* (11-20)-oriented Mg2Cl3Br surface [P-6m2], 4.3 Å thick film: PBE+D3(BJ) VBM depth below vacuum 7.03 eV
* (001)-oriented monoclinic ZrO2 surface [P21/c], 10.4 Å thick film: LDA VBM depth below vacuum 7.43 eV